Calculated properties

We ran harmonic transition-state theory on rev-vdW-DF2 on the reaction HCOOH* → HCO* + OH* on Ru(0001) precovered with 1.3 hfac per nm² (1.59 nm² cell, hfac: hexafluoroacetylacetonate) (remark: this method missed its lab check on clean surfaces' barriers; an adsorbed state may be short-lived) and found that its log₁₀ of the forward rate constant k_f (s⁻¹) at 200 °C is 8.6, its log₁₀ of the forward rate constant k_f (s⁻¹) at 300 °C is 9.2 and its log₁₀ of the forward rate constant k_f (s⁻¹) at 400 °C is 9.7. We ran DFT-r2SCAN on silicon substituting for arsenic in ordered In0.25Al0.75As (space group P-43m) (ordered alloy) and found that its net atomic charge of Si from Bader analysis, defect charge state -1 is -1.88 e.